Calculated properties

r2SCAN with HSE06 band edges predicts that Li at an interstitial site in alpha-tellurium(IV) oxide (in the growth that favours it most) has an E_f(q = +1, E_F = E_VBM) of -1.13 eV.
r2SCAN with HSE06 band edges gives S-site Se in iridium(IV) sulfide (space group No. 62) (site 4c at 0.49 0.25 0.72, in the growth that favours it most) an E_f(q = 0, E_F = E_VBM) of -0.04 eV.
r2SCAN with HSE06 band edges gives Zn-site vanadium in spinel ZnSc2S4 (in the growth that favours it most) (remark: further charges may be stable) an E_f(q = +3, E_F = E_VBM) of -0.71 eV, an E_f(q = +2, E_F = E_VBM) of -0.67 eV, an E_f(q = +1, E_F = E_VBM) of -0.49 eV, an E_f(q = 0, E_F = E_VBM) of 0.98 eV and an E_f(q = -1, E_F = E_VBM) of 3.25 eV.
r2SCAN+rVV10 with HSE06 band edges predicts that interstitial Mg in MgZnSe2 (space group No. 8) (in the growth that favours it most) (remark: further charges may be stable) has an E_f(q = +2, E_F = E_VBM) of -1.52 eV.
r2SCAN with HSE06 band edges gives O vacancy in BaCa2MgSi2O8 (space group P-3) (site 6g at 0.12 0.35 0.68, in the growth that favours it most) (remark: further charges may be stable) an E_f(q = +2, E_F = E_VBM) of -5.50 eV, an E_f(q = +1, E_F = E_VBM) of -1.83 eV, an E_f(q = 0, E_F = E_VBM) of 1.42 eV, an E_f(q = -1, E_F = E_VBM) of 8.04 eV and an E_f(q = -2, E_F = E_VBM) of 14.69 eV.
r2SCAN+rVV10 with HSE06 band edges predicts that a Te-on-Pb antisite defect in B1 lead(II) telluride (in the growth that favours it most) (remark: further charges may be stable) has an E_f(q = +2, E_F = E_VBM) of 0.00 eV, an E_f(q = +1, E_F = E_VBM) of 0.48 eV, an E_f(q = 0, E_F = E_VBM) of 1.08 eV, an E_f(q = -1, E_F = E_VBM) of 1.67 eV and an E_f(q = -2, E_F = E_VBM) of 2.20 eV.
r2SCAN with HSE06 band edges gives O vacancy in SrCu2O2 (space group I41/amd) (in the growth that favours it most) (remark: further charges may be stable) an E_f(q = +2, E_F = E_VBM) of 1.07 eV, an E_f(q = +1, E_F = E_VBM) of 1.62 eV, an E_f(q = 0, E_F = E_VBM) of 2.59 eV, an E_f(q = -1, E_F = E_VBM) of 5.76 eV, an E_f(q = -2, E_F = E_VBM) of 8.87 eV and an E_f(q = -3, E_F = E_VBM) of 12.24 eV.
r2SCAN with HSE06 band edges gives Sc-site Mg in Sc2WO6 (space group No. 136) (in the growth that favours it most) (remark: further charges may be stable) an E_f(q = 0, E_F = E_VBM) of 1.76 eV and an E_f(q = -1, E_F = E_VBM) of 2.41 eV.